Calculated properties

HSE06 hybrid DFT gives Co replacing B in c-boron nitride (net spin 1 μB at charge +1 and 2 μB at charge 0) a (0/+) thermodynamic transition level above the valence band edge of 1.01 eV and a (0/+) thermodynamic transition level below the conduction band edge of 4.78 eV. harmonic transition-state theory on RPBE//rev-vdW-DF2 gives SiHCl₃* → SiCl₃* + H* on the Si-terminated CoSi₂(111) surface with 0.7 iPr-DAD/nm² preadsorbed (1.49 nm² cell, iPr-dad: 1,4-diisopropyl-1,4-diazabutadiene) (remark: DFT didn't follow the whole path; may be too fast, as any rise to the separated fragments isn't counted) a log10(sr) at 300 °C, with sr the reactive sticking coefficient without blocking by the layer of -11.9. LC-ωPBE-D3(BJ)/SMD//B3LYP-D4 gives the transformation of NH₂OH plus SiF₂(OH)(CH₂SiH₃) into SiH₃(CH₃) plus SiF₂(OH)(ONH₂) under aqueous conditions (undissociated molecules at 1 mol/L in pure water, no explicit solvent) (remark: checked against only a few measurements) a reaction Gibbs energy ΔrG at 25 °C of -60.9 kJ mol⁻¹. r²SCAN+rVV10 predicts that the band of the bend of CH bonded to two O (the lower in wavenumber of 2 such; one mode per cell) at the reacting site after the step O-HfCl3* + HCOOH → O-HfCl2(O2CH)* + HCl (earlier: HfCl4 binds at O-H and loses Cl as HCl) on hydroxylated α-cristobalite SiO₂(101) (single silanols, 4.9 OH/nm²) (1.6 nm² cell) (remark: not checked against measurements; the product may have lower forms) has an IR intensity per cell with the field normal to the surface of 0.0 km/mol. ωB97M-V//ωB97X-D3(BJ) gives the gas-phase abstraction Rh(EtCp)(chd) + OH → Rh(cyclo[CH2CHCHCHCHCH])(EtCp) + H2O (chd: 1,3-cyclohexadiene) (remark: this method missed its lab check on transition metals' reaction enthalpies) an enthalpy of reaction at 298 K of -152.6 kJ mol⁻¹, a ΔrG(100 °C, 1 bar) of -158.8 kJ mol⁻¹, a ΔrG(200 °C, 1 bar) of -160.4 kJ mol⁻¹, a ΔrG(300 °C, 1 bar) of -162.1 kJ mol⁻¹ and a ΔrG(400 °C, 1 bar) of -163.6 kJ mol⁻¹. RPBE gives an isolated Ta adatom on Mo(110) under 3% biaxial tensile strain (remark: the same calculation in r2SCAN+rVV10 missed its lab check on metal adatoms) an atomic adsorption energy with respect to the isolated atom (negative means binding) of -6.494 eV. r²SCAN with HSE06 band edges gives W replacing Si in hafnon (hafnium silicate) (in the growth that favours it most, with chemical potentials relative to the elements of -0.04 eV for W and -3.03 eV for Si) (remark: an unsure finite-size correction; not checked against measurements) a formation energy in the -4 charge state with the Fermi level at the valence band maximum of 27.10 eV. r²SCAN with semicore states gives an O atom (bonded to 2 In and 2 Zn at 2.01 to 2.32 Å) in non-crystalline In-Zn oxide of metal composition In:Zn = 1:5 (defect-free, quenched sample 4) (remark: such values missed their lab check; a learned potential made the glass) a ¹⁷O C_Q of 3.54 MHz. rev-vdW-DF2 gives Al(CH3)3 adsorbed on Al-terminated RuAl(100) precovered with 2.5 (EtCp) per nm² (1.61 nm² cell) (remark: this method missed its lab check on clean surfaces; the clean surface's cell may differ in width; it binds differently on the clean surface) a shift in adsorption energy vs. the clean surface (positive if weaker) of 0.80 eV. DFT (PBEsol) predicts that the band of the skeletal bend at N bonded to two C and two Ru (mixed with the antisymmetric Ru-N stretch of N bonded to two C and two Ru; skeletal bend at Ru bonded to N and 9 Ru; the lower in wavenumber of 2 such; one mode per cell) at the reacting site after the step SiMe3* → SiMe2* + Me* (earlier: SiMe3(NMe2) dissociates at its bond to NMe2) on bare ruthenium (0001) substrate (1.0 nm² cell) (remark: not checked against measurements; the product may have lower forms) has an IR intensity per cell with the field normal to the surface of 0.1 km/mol. ωB97M-V/SMD//B3LYP-D4 gives W–O bond cleavage in WO₂(OH)-OWO₂OH (WO₃ cluster model) by two HF molecules in aqueous solution (3 further explicit waters, etchant at 1 mol/L, its parts already together, a path on which the metal first binds the new group) (remark: this method missed its lab check; includes the metal's uptake of water; the metal may hold too few waters; forms with a further bridge, which can be much lower, were left out) an electronic energy of the reactant complex relative to the isolated reactants of -89.8 kJ mol⁻¹, a ΔEel(separated reactants → TS1, W–F formation + H transfer) of -90.9 kJ mol⁻¹, an electronic energy change from the separated reactants to the first intermediate (metal bearing a new group other than water, bond still intact) of -147.4 kJ mol⁻¹, an electronic energy ΔE of the second TS (transfer of H) measured from the separated reactants of -112.4 kJ mol⁻¹, an electronic energy of the second reaction intermediate referenced to the free reactants (before bond cleavage, metal bearing a new non-water ligand) of -129.3 kJ mol⁻¹ and a ΔEel of the W–O bond-breaking transition state TS3 vs. separated reactants of -87.9 kJ mol⁻¹. rev-vdW-DF2 gives Ir(acac)(CO)₂(ads) → Ir(CH₃C(O)CC(CH₃)O)(CO)₂(ads) + H(ads) on Ir(211) at a preadsorbed O coverage of 7.7 nm⁻² (1.82 nm² cell, acac: acetylacetonate) (remark: this method missed its lab check on clean surfaces' barriers; an adsorbed state may be short-lived; it may split as it lands) an Ea from the adsorbed reactant of 1.18 eV. PBEsol ΔSCF on r²SCAN+rVV10 geometries predicts that a surface Hf atom (bonded to 6 O, and to N of the adsorbate; 1.1 Å below the adsorbate-free surface's top heavy atom) beside intact adsorbed NH3 on hydroxylated monoclinic HfO₂(001) surface (7.6 bridging OH/nm²) (coverage 0.95 per nm²) (remark: its lab check passed, but had no case like this; its calibration, in a metal, may not carry over; less sure for a transition metal in a compound) has a BE(Hf 4f7/2) relative to E_vac of the surface prior to adsorption (single-line experimental calibration) of 20.99 eV. LAK on r²SCAN geometries gives a Zn atom (bonded to 4 O; 3.62 Å from the defect) at an O vacancy (charge +2; the missing O was bonded to 1 In, 1 Ga and 1 Zn; nearest metals Ga at 2.2 Å, In at 2.5 Å, Zn at 2.6 Å, In at 3.1 Å and Ga at 3.5 Å) in amorphous In-Ga-Zn oxide (In:Ga:Zn = 3:2:1) (remark: such values missed their lab check; a learned potential made the glass) a ⁶⁷Zn NMR quadrupolar coupling parameter C_Q of 25.5 MHz. PBEsol on HSE06 geometries predicts that the vacancy-Al pair (V_Mg–Al_Mg) in rock-salt magnesium oxide (charge +1, spin 1, about C2v symmetry, nucleus: O with 5 Mg at 2.14 to 2.23 Å, with the most spin, mean of 2 alike) has an isotropic ¹⁷O HFCC of -11.3 MHz, a ¹⁷O dipolar hyperfine coupling T (A∥ = a_iso + 2T) of -35.4 MHz, an eQV_zz/h at the ¹⁷O nucleus of -8.25 MHz and a spin density integrated over the atom's Voronoi cell of 0.485 electrons. HSE06 hybrid DFT predicts that the vacancy-La pair (V_O–La_Zr) in zircon (ZrSiO₄) (charge +2, spin 1/2, about C1 symmetry, nucleus: Si with 4 O at 1.61 to 1.65 Å, 2.89 Å from the atom with the most spin) (remark: the defect's images may have set the spin's place) has a spin density integrated over the atom's Voronoi cell of -0.004 electrons, an atomic s spin population ρs (PAW sphere) of -0.001 electrons and a PAW-sphere p spin population of the atom of -0.003 electrons.